Simulation summary

With r2SCAN meta-GGA, we obtain for Na3SbTe3 [P2_13] a B0 of 16 GPa. With the RPA on the volume (on r²SCAN's orbitals), we obtain for Al4GeO8 [C2/m] a RPA atomic volume of 9.97 Å3/atom. With r2SCAN meta-GGA, we obtain for Ga4CdP4S [R3m] a B0 of 81 GPa. Calculations on AlGaN2 [P3m1] with evGW0 yield a calculated band gap of 4.88 eV. Calculations on Zn2CdMgTe4 [I-42m] with r2SCAN meta-GGA yield a shear modulus of 18 GPa and a tensile modulus of 48 GPa. With r²SCANh, we obtain for Ca2BiO6As [Cmc2_1] a calculated band gap of 4.51 eV. With r2SCAN meta-GGA, we obtain for tetragonal MgBa2Si2O7 a volume per atom of 15.2 Å3/atom. Calculations on the (01-12) surface of L11 PdAg [R-3m] with r2SCAN meta-GGA yield a γ_surf of 1.21 J/m2. With r2SCAN meta-GGA, we obtain for Ta3K2Cl9 [C2/m] a net magnetic moment μ of 0.00 μ_B/atom. Calculations on calcio-olivine (Ca2SiO4) with derived from the RPA on the volume (on r²SCAN's orbitals) yield a mass density ρ within the random phase approximation (RPA) of 2.968 g/cc. When it is measured, the density is 2.97 g/cm³ (γ, 298 K). Calculations on Bi2Ag4O5 [Pnna] with r2SCAN meta-GGA yield a formation energy per atom of -0.67 eV per atom. Calculations on MnYB4 [Pbam] with r2SCAN meta-GGA yield a formation energy per atom of -0.66 eV per atom. With r2SCAN meta-GGA, we obtain for Co2LaGeN [Cmcm] a maximum atomic magnetic moment μ_max of 1.30 μ_B, a spontaneous magnetization of 0.00 T, a magnitude of the spin polarisation P at the Fermi energy of 0.00 % and a magnetic energy difference ΔE = E_other − EFM (lowest-energy other order) of -19 meV per magnetic atom. Calculations on FeV12Si3 [Pmmm] with r2SCAN meta-GGA yield a volume per atom of 12.7 Å3/atom. With the RPA on the spins' coupling (on r²SCAN+U's orbitals), we obtain for MnCaF5 [C2/c] a FM stabilisation energy in the random-phase approximation (RPA) of -19 meV per magnetic atom and a RPA cation–anion–cation exchange constant of -9.7 meV. With r²SCAN+U, we obtain for VTi2O4 [Fdd2] a formation energy per atom of -2.83 eV per atom. With the RPA on formation and cohesion (on r²SCAN's orbitals), we obtain for brownmillerite In2Sr2O5 [Ima2] (remark: from fcc In) a ΔEf^RPA of -2.39 eV per atom. With the Wannier-Mott model (on r²SCAN's masses and permittivity), we obtain for Al4SiC4 [Pnma] (remark: by the Wannier-Mott model) a calculated exciton binding energy Eb accounted for in the optical band gap of 0.07 eV. With r²SCAN+D4, we obtain for HgC4H10S2 [C2/c] a B0 of 10 GPa. Calculations on CaLi2I4 [Cmmm] with r²SCAN+rVV10 yield a calculated density of 4.12 g/cc, an energy relative to competing phases of 11 meV per atom and a crystal binding energy relative to isolated atoms of 3.17 eV per atom. With the relaxation of a second structure type (r²SCAN+rVV10), we obtain for wurtzite GaP [P6_3mc] a DFT energy gap change upon transition to the B1 (rock-salt) phase of -1.73 eV and a volume change on transformation to the rock-salt structure of -17.3 %. Calculations on Al7Co2Fe2 [R-3m] (double counting: fixed, bands: pbesol, kelvin: 600) with PBEsol+DMFT at 600 K with a fixed double counting, paramagnetic yield a gap in the paramagnetic DMFT spectral function of 0.0 eV, an effective mass enhancement from dynamical mean-field theory of 2.30, a DMFT electronic specific heat coefficient per formula unit of 44.7 mJ/(mol K²), a largest long-lived local moment along one axis in paramagnetic DMFT of 1.09 μ_B and a largest instantaneous local magnetic moment along one axis from DMFT of 1.91 μ_B. With derived from the RPA on the volume (on r²SCAN's orbitals), we obtain for SrIr2Ge2 [I4/mmm] a mass density ρ within the random phase approximation (RPA) of 10.94 g/cc. Calculations on BeMgSe2 [I-42d] with HSE06 hybrid DFT yield a calculated Eg^dir of 3.62 eV.